DFT results

gaseous Cr(CO)4(CNMe), name: tetracarbonyl(methyl isocyanide)chromium
functional: ωB97M-V//ωB97X-D3(BJ)
C 2p share of the extra electron's orbital in the relaxed anion: 43 %
Cr 3d share of the extra electron's orbital in the relaxed anion: 29 %
O 2p share of the extra electron's orbital in the relaxed anion: 13 %
N 2p share of the extra electron's orbital in the relaxed anion: 5 %
share of the extra electron's orbital in the relaxed anion that lies outside the free atoms' occupied shells: 5 %
root-mean-square radius of the extra electron's orbital in the relaxed anion: 2.1 Å